Calculated properties

Calculations on the abstraction Al(CH3)3(g) + O(g) → Al(CH2)(CH3)2(g) + OH(g) with ωB97X-D3(BJ) yield a partial atomic charge (Hirshfeld) on Al in product 1 of 0.56 e, a d(O–H) of the new bond in the second product of 0.98 Å, a MBO of the newly formed O–H bond in product 2 of 0.99 and a Hirshfeld atomic charge of O in the second reaction product of -0.17 e. Calculations on the gas-phase abstraction Al(C2H5)3 + H → Al(CH3CH)(C2H5)2 + H2 with ωB97X-D3(BJ) yield a partial atomic charge (Hirshfeld) on Al in product 1 of 0.53 e, a d(H–H) of the new bond in the second product of 0.76 Å and a MBO(H–H) for the new bond in product 2 of 1.00.